Calculations on CaF2-type nickel disilicide (+5.4% [001]/[110] shear strain) with GFN1-xTB (tight binding) yield an E_strained − E_unstrained of 2.813 meV per atom and a σ_shear of 0.779 GPa.